Simulation summary

At the HSE06 hybrid DFT level, As2CuO4 (P4/ncc, tetragonal) (remark: not the ground state) shows an energy of formation of -0.99 eV per atom.
According to DFT (PBEsol), Al2PtV (P4/mmm, tetragonal) has an elastic constant C13 of 143.2 GPa, an elastic constant C33 of 229.2 GPa, an elastic constant C44 of 109.6 GPa, a Drude plasma energy (mean over directions) of 4.307 eV, a Drude plasma energy (in the basal plane) of 4.497 eV and a Drude plasma energy (along c) of 3.897 eV.
At the HSE06+D3(BJ) level, ordered CuBr1.5Cl0.5 (Pm, monoclinic) (remark: doubtful) shows a theoretical band gap of 1.43 eV.
At the HSE06 hybrid DFT level, NbMo2 (Cmcm) (at 2 GPa) shows a density of states within about 0.2 eV of the Fermi level of 0.385 states/eV per atom.
According to DFT (PBEsol), Pb2Tl2KCs (P4mm, tetragonal) has a lowest optical phonon at the zone centre (negative if imaginary) of 32.86 cm⁻¹.
At the r2SCAN+D3(BJ) level, Au3SF2 (Immm, orthorhombic) (+1.6% uniaxial deformation along [100]) shows a lattice constant a of 3.592 Å, a lattice constant b of 4.681 Å, a lattice constant c of 11.91 Å, a density of 10.96 g/cm³, a mean distance to the nearest neighbour of 2.270 Å and a shortest distance from S to its first shell of neighbours of 2.340 Å.
At the HSE12s level, Hf2CSn MAX phase (P63/mmc) (+6.75% shear strain between [1-100] and [0001]) shows a density of states within about 0.2 eV of the Fermi level of 0.306 states/eV per atom, an energy relative to the unstrained cell of 25.95 meV/atom and a shear stress of 6.889 GPa.
At the PET-OMat-S (machine-learned potential) level, ZnCd3Te3S (Pmm2, orthorhombic) (+1% uniaxial deformation along [001]) (remark: without LO-TO splitting) shows a top optical phonon of 239 cm⁻¹.
At the PBEsol on HSE06 bands + SOC level, AlGaBP3 (P3m1, trigonal) ((0001) plane strained biaxially by +0.75%) shows an electron mobility at 300 K (mean over directions) of 198.5 cm²/(V s), an electron mobility at 300 K (in the strained plane, on average) of 209.9 cm²/(V s), an electron mobility at 300 K (normal to the strained plane) of 175.8 cm²/(V s), a hole mobility at 300 K (mean over directions) of 352.6 cm²/(V s), a hole mobility at 300 K (in the strained plane, on average) of 457.6 cm²/(V s) and a hole mobility at 300 K (normal to the strained plane) of 142.7 cm²/(V s).
At the r2SCAN+D3(BJ)-ATM level, In3Ga2AlAs6 (C222) shows a mean electron mass of 0.05 electron masses.
At the HISS level, Pt2Mo (Immm, orthorhombic) ((100) plane strained biaxially by +0.8%) shows a density of states within about 0.2 eV of the Fermi level of 0.464 states/eV per atom, a mean Fermi velocity of 6.838 10⁵ m/s, an energy relative to the unstrained cell of 3.805 meV/atom and a mean in-plane stress, positive in tension of 5.200 GPa.
According to SCAN+rVV10, In2Ti3 (R-3m, rhombohedral) has a density of states within about 0.2 eV of the Fermi level of 0.658 states/eV per atom, a spin polarisation near the Fermi level of -6.83 % and a largest spin moment on one atom of 0.985 μB.